Calculated properties

| compound | system | theory | remark | peak cross-section of the O K-edge absorption (1st of 3 peaks) [Mb] | peak cross-section of the O K-edge absorption (2nd of 3 peaks) [Mb] | peak cross-section of the O K-edge absorption (3rd of 3 peaks) [Mb] |
|---|---|---|---|---|---|---|
| amorphous InGaZnO4 (cooled at 270 K/ps) | O atom (neighbours Zn at 1.86 Å (which has 4 O), In at 2.08 Å (6 O), In at 2.08 Å (6 O)), defect-free, quenched sample 2, 1 eV broadening, energy scale calibrated to ZnO's measured peak | r2SCAN with half a core hole | not checked against measurements; a learned potential made the glass | 0.90 | 0.89 | 0.72 |